Q: What does r²SCAN+rVV10 give for Al(C4O4)(OH)·3H2O (P-1)?
A: The calculated Eg^dir is 3.44 eV.

Task: estimate the HSE result for RbNaNi2Cl8 (R-3).
Answer: calculated Eg^dir 2.62 eV

Task: estimate the r²SCAN result for BaRhF5 (P212121).
Answer: calculated Eg^dir 2.22 eV

Q: What does HSE give for CaBeSiO4 (Cm)?
A: The calculated Eg^dir is 6.22 eV and the calculated Eg^SOC is 6.08 eV.

Task: estimate the r²SCAN result for Rb2Y4Cu4S9 (C2/m).
Answer: calculated Eg^dir 1.24 eV

Task: estimate the r²SCAN result for IrP2 (iridium diphosphide) (P21/c).
Answer: calculated Eg^dir 1.65 eV and calculated Eg^SOC 0.74 eV
Experimentally, it has an optical gap of 1.1 eV (arsenopyrite, single crystal, 295 K, contains 0.24 wt% Sn and 0.006 wt% Cu, optical absorption).

Task: estimate the HSE result for YPSe3S (P-1).
Answer: calculated Eg^dir 2.23 eV and calculated Eg^SOC 2.14 eV

Q: What does r²SCAN+rVV10 give for C6H6ClN3O2 (Pc)?
A: The calculated Eg^dir is 3.31 eV.

Task: estimate the HSE result for Ba4Co3NbO12 (P1).
Answer: calculated Eg^dir 2.51 eV

Q: What does HSE give for LiGaH3 (P21/c)?
A: The calculated Eg^dir is 4.65 eV and the calculated Eg^SOC is 3.96 eV.

Task: estimate the r²SCAN+rVV10 result for Tl4Pd3Cl10 (I-42d).
Answer: calculated Eg^dir 1.28 eV and calculated Eg^SOC 1.24 eV

Q: What does HSE give for Ca3PbBr6Cl2 (C2/m)?
A: The calculated Eg^dir is 4.62 eV, the calculated Eg^SOC is 3.86 eV and the calculated min. direct gap (incl. SOC) is 4.00 eV.

Q: What does HSE give for K2Ca(TeO3)2 (R-3m)?
A: The calculated Eg^dir is 4.93 eV, the calculated Eg^SOC is 4.89 eV and the calculated min. direct gap (incl. SOC) is 4.93 eV.

Task: estimate the HSE result for MgBe2S3 (Cc).
Answer: calculated Eg^dir 4.39 eV and calculated Eg^SOC 4.09 eV

Task: estimate the r²SCAN result for BaAgF5 (P-1).
Answer: calculated Eg^dir 1.45 eV

Q: What does HSE give for Ca2CoTiO6 (P21/c)?
A: The calculated Eg^dir is 2.44 eV.

Task: estimate the HSE result for Li2CoAgH6 (P-3m1).
Answer: calculated Eg^dir 3.22 eV and calculated Eg^SOC 2.38 eV

Task: estimate the HSE result for YAgO2 (P63/mmc).
Answer: calculated Eg^dir 4.35 eV and calculated Eg^SOC 3.82 eV

Q: What does HSE give for C13H15N3O2 (P21/m)?
A: The calculated Eg^dir is 2.71 eV and the calculated Eg^SOC is 2.71 eV.

Task: estimate the HSE result for LiBaTiF6 (C2/c).
Answer: calculated Eg^dir 3.36 eV

Q: What does HSE give for C15H18O2S (P21)?
A: The calculated Eg^dir is 4.32 eV and the calculated Eg^SOC is 4.25 eV.

Q: What does HSE give for RbCuPa2S5 (I4/mcm)?
A: The calculated Eg^dir is 0.60 eV.

Q: What does HSE give for C13H10BrN3O2 (P-1)?
A: The calculated Eg^dir is 3.92 eV and the calculated Eg^SOC is 3.87 eV.

Task: estimate the r²SCAN+rVV10 result for (NH4)3P3O6N3H3·H2O (P21).
Answer: calculated Eg^dir 5.23 eV